formula, symmetry, system, functional, result
ordered CdS0.4Se0.2Te0.4, Cm, "tellurium-site bromine (BrTe) (site 2 of 2), 1 of 6 replaced", DFT (PBEsol), calculated occupied-unoccupied gap 0.000 eV
SrInAl2As, P3m1, "arsenic-site lead (PbAs), 1 of 6 replaced", MACE-MPA-0 (machine-learned potential), energy of substitution 1.0 eV
AlInO3(11-20) surface, R3c, 5.2 Å thin film, PBE+D3(BJ), CBM depth below vacuum 5.0 eV
NiAgCu4(010) surface, Cm, 7.4 Å thin film, MACE-MPA-0 (machine-learned potential), surface energy σ 1.3 J m⁻²
La2YLuO6, P3m1, -, DFT (PBE), isotropic shear modulus μ (Hill approximation) 25.36 GPa; E_Hill 71.11 GPa; elastic constant C11 205.5 GPa; elastic constant C12 135.2 GPa; elastic constant C13 78.40 GPa
tetradymite-type Sb2SeTe2, -, "free-standing 2D crystal, thickness of 2 layers", HSE03, ionization energy 4.9 eV
La3Sn7, Cmmm, -, DFT-LDA, DOS within ~0.2 eV of E_F 0.519 states/eV per atom
B2 RuTi(110) surface, Pm-3m, 13.1 Å thin film, r²SCAN+rVV10, DOS within ~0.2 eV of E_F 0.577 states/eV per atom